[DFT-r2SCAN] barium silver lead fluoride (BaAg2PbF8) [I-4, #82]: electron density of states mass = 0.58 m_e, effective density of conduction states at 300 K = 1.1e+19 per cm³, distance to the next conduction band = 3.59 eV, hole mass = 7.6 m_e, hole density of states mass = 8.6 m_e, effective density of valence states at 300 K = 6.3e+20 per cm³